{"compound": "V2Al", "space_group": "I4/mmm", "system": "neutral V-on-Al antisite, 27-atom cell, Al-rich", "method": "HSE06", "remark": "doubtful: it includes the strain energy of another functional's geometry", "defect formation energy [eV]": 1.28}
{"compound": "hexagonal SrNi3Si2", "space_group": "P63/mmc, no. 194", "system": "neutral Sr vacancy, 36-atom cell, chemical potentials of the pure elements", "method": "r2SCAN+rVV10", "defect formation energy [eV]": 3.46}
{"compound": "monoclinic Ta5WC6", "space_group": "C2/m, no. 12", "system": "neutral Ta vacancy (site 3 of 3), 36-atom cell, chemical potentials of the pure elements", "method": "PET-OMat-S (machine-learned potential)", "defect formation energy [eV]": 3.14}
{"compound": "Ca2GeP2", "space_group": "Cmc21", "system": "neutral P interstitial, 30-atom cell, from the pure elements", "method": "HSE06", "remark": "doubtful: it includes the strain energy of another functional's geometry", "defect formation energy [eV]": 1.41}
{"compound": "monoclinic NiAg5Cu6Sn4", "space_group": "Pm, no. 6", "system": "neutral Sn vacancy (next to 8 Ag and 4 Cu), 32-atom cell, chemical potentials of the pure elements", "method": "PBEsol", "defect formation energy [eV]": 1.16}
{"compound": "triclinic In4P3Sb", "space_group": "P1, no. 1", "system": "neutral In vacancy (site 2 of 4), 32-atom cell, chemical potentials of the pure elements", "method": "LDA", "remark": "doubtful: it includes the strain energy of another functional's geometry", "defect formation energy [eV]": 2.52}
{"compound": "cubic ZnGaBi", "space_group": "F-43m, no. 216", "system": "neutral N interstitial, 24-atom cell, chemical potentials of the pure elements", "method": "r2SCAN+SOC", "remark": "doubtful: it includes the strain energy of another functional's geometry", "defect formation energy [eV]": 1.11}
{"compound": "Zr3InN", "space_group": "Cmcm", "system": "neutral Zr vacancy (15-fold site), 30-atom cell, from the pure elements", "method": "OFR2", "remark": "doubtful: it includes the strain energy of another functional's geometry", "defect formation energy [eV]": 3.31}